Simulation summary

| crystal | symmetry | case | method | energy relative to the unstrained cell [meV/atom] | uniaxial stress, positive in tension [GPa] |
|---|---|---|---|---|---|
| Ag₅PO₄F₂ | Amm2, no. 38 | [100] axis strained uniaxially by +3% | SOGGA | 2.077 | 1.553 |